Calculated properties

At the DFT-HSE06 level, SmNaO2 (C2/c, #15) (remark: 4f moments left out) shows a net magnetic moment of 0.00 μB per atom.